{"compound": "S4 Sn3 Te4 Ti1", "space_group": "C2/m", "system": "Cl(S) center, 1 in 12", "method": "SevenNet-l3i5 (machine-learned potential)", "energy of substitution [eV]": -1.3}
{"compound": "LaNbO4", "space_group": "P2/c", "system": "neutral Cu interstitial, 24-atom cell, from the pure elements", "method": "r2SCAN meta-GGA", "remark": "doubtful: it includes the strain energy of another functional's geometry", "E_f [eV]": 3.8}